Task: estimate the PBE+D3(BJ) result for GeSi2N4 (P21/m).
Answer: hole effective mass (harmonic mean over directions) 1.102 mₑ

Task: estimate the PBE result for CNNbTa (Cm) (+1.2% uniaxial strain along [100]).
Answer: volume per atom 11.3 Å³ per atom

Task: estimate the PBE result for Ge2Mn2Si3V4 (Ibam).
Answer: volume per atom 13.2 Å³ per atom

Q: What does r2SCAN give for VNb3N4 (R-3m) (at 4 GPa)?
A: The volume per atom is 10.1 Å³ per atom.

Task: estimate the PBEsol result for CoF4In (P-43m) (on the lattice of InTiF4).
Answer: magnetic moment 0.67 μB per atom

Task: estimate the PBE result for ordered AlP0.5As0.5 (R3m) (+4.5% biaxial strain in the (0001) plane).
Answer: theoretical electronic band gap 1.24 eV

Task: estimate the revTPSS result for PdSiW (I4mm).
Answer: theoretical electronic band gap 0.00 eV

Q: What does PBE give for a freestanding sheet of ordered SnS0.5Te0.5 (+4% biaxial strain in its plane)?
A: The E_vac − E_CBM is 3.62 eV.